Calculations on P replacing O (PO) in InGaZnO₄ in P2/m (Ga and Zn arranged in rows, +1 charge state, oxygen site bonded to 2 Ga at 1.90 Å and 2 Zn at 1.99–2.34 Å) with r2SCAN meta-GGA (remark: such values missed their lab check) yield an O 1s E_B(defective) − E_B(pristine) in the initial-state picture for an atom 3.4 Å from the defect centre of 0.18 eV, an O 1s E_B(defective) − E_B(pristine) in the initial-state picture for an atom 3.5 Å from the defect centre of 0.22 eV and an O 1s E_B(defective) − E_B(pristine) in the initial-state picture for an atom 4.8 Å from the defect centre of 0.76 eV.
With DD-r²SCAN, we obtain for interstitial N in monoclinic HfO2 in P21/c (net spin 1 μB at charge -2 and 0 μB at charge -3) (remark: one charge is never the lowest (negative U); the same atoms are lower as another defect; such values missed their lab check) a vertical luminescence energy for conduction-band electron capture, initial defect charge -2 of 1.10 eV and a vertical photoionization energy for electron emission from charge state -3 of 4.87 eV.
With scalar-relativistic r²SCAN, we obtain for the He–Ta pair (neutral atoms, isolated) (lowest state identified, spin-unrestricted SCF) a S² expectation value at an internuclear distance of 0.8 Å of 3.77, a S² expectation value at an internuclear distance of 0.9 Å of 3.77, a S² expectation value at an internuclear distance of 1 Å of 3.77, a S² expectation value at an internuclear distance of 1.1 Å of 3.77, a S² expectation value at an internuclear distance of 1.2 Å of 3.77 and a S² expectation value at an internuclear distance of 1.3 Å of 3.77.
Calculations on the gas-phase protolysis CoCp2 + CH3OH → Co(CH3O)Cp + CpH with PW6B95-D3(BJ)//ωB97X-D3(BJ) (remark: the same calculation in ωB97M-V missed its lab check on activation energies) yield a Δ‡H at 298 K (doublet PES, referenced to separated reactants) of 107.6 kJ/mol.
With CCSD(T)//ωB97X-D3(BJ), we obtain for the dissociative (e,2e) reaction of gas-phase SnF₂Cl₂ leading to neutral SnF₂Cl and the Cl⁺ ion (remark: not checked against measurements) an E_th (thermochemical, 0 K) of 16.52 eV.
Calculations on Ge replacing Al paired with an O vacancy (GeAl–VO) in alpha-Al₂O₃ in R3̄c (net charge -1 e) with r2SCAN meta-GGA (remark: such values missed their lab check) yield a mean initial-state O 1s binding energy shift of 2 atoms at 2.4 Å from the defect centre, relative to the pristine crystal of -0.70 eV, an O 1s E_B(defective) − E_B(pristine) in the initial-state picture for an atom 2.5 Å from the defect centre of -0.88 eV, an O 1s E_B(defective) − E_B(pristine) in the initial-state picture for an atom 2.6 Å from the defect centre of -1.05 eV, an O 1s E_B(defective) − E_B(pristine) in the initial-state picture for an atom 2.7 Å from the defect centre of -0.11 eV, a mean initial-state O 1s binding energy shift of 2 atoms at 2.8 Å from the defect centre, relative to the pristine crystal of -0.23 eV and an O 1s E_B(defective) − E_B(pristine) in the initial-state picture for an atom 2.9 Å from the defect centre of -0.35 eV.
Calculations on the reaction nPrCOOH → C4H7O* + O* + H* (in which further bonds part too; nPrCOOH = butanoic acid) on bare Mo(110) (1.12 nm² cell, gas at 10 Pa) with transition-state theory on r²SCAN+rVV10 (remark: this method missed its lab check on sticking probabilities; other bonds change too) yield a log10 of net reaction events per site per second at 150 °C, disregarding competing reactions of 4.4, a log10 of net reaction events per site per second at 250 °C, disregarding competing reactions of 4.4, a log10 of net reaction events per site per second at 350 °C, disregarding competing reactions of 4.4 and a log10 of net reaction events per site per second at 450 °C, disregarding competing reactions of 4.3.
Calculations on the gas-phase ion-pair dissociation e⁻ + WOBr₃ → WOBr₂⁺ + Br⁻ + e⁻ with r²SCAN-D4//ωB97X-D3(BJ) (remark: not checked against measurements) yield an E_th (thermochemical, 0 K) of 8.35 eV.
With r2SCAN meta-GGA, we obtain for a Zn atom (bonded to 4 O; 3.58 Å from the defect) at an O vacancy (charge +2; the missing O was bonded to 1 In and 2 Ga; nearest metals Ga at 2.3 Å, In at 2.5 Å, Ga at 2.6 Å, In at 3.1 Å and In at 3.6 Å) in amorphous In-Ga-Zn-O (In:Ga:Zn = 2:1:1) (remark: such values missed their lab check; a learned potential made the glass) a zinc-67 quadrupolar coupling C_Q of 32.8 MHz and a η_Q of 0.30.
With PW6B95-D3(BJ)//ωB97X-D3(BJ), we obtain for the reactant complex of the gas-phase ligand exchange ScCp2Cl + BH3 → ScHCp2 + BH2Cl (spin singlet) (remark: not checked against measurements) a ΔH(298 K) relative to separated reactants of -69.8 kJ/mol.
With RPBE on rescaled PBEsol geometries, we obtain for a freestanding 0.69-nm-thick (110)-oriented thin film of Pt in Fm3̄m (thickness of 5 atomic planes) (remark: this method missed its lab check on elements' work functions) a WF of 4.90 eV.
With scalar-relativistic r²SCAN, we obtain for the Ga–Ta pair (neutral atoms, isolated) (lowest electronic state found, positive when Ta carries the partial positive charge) a dipole moment at R = 0.35 Å of -0.45 D, a dipole moment at R = 0.4 Å of 1.63 D, a dipole moment at R = 0.45 Å of 3.00 D, a dipole moment at R = 0.5 Å of 3.38 D, a dipole moment at R = 0.6 Å of 5.80 D and a dipole moment at R = 0.7 Å of 3.69 D.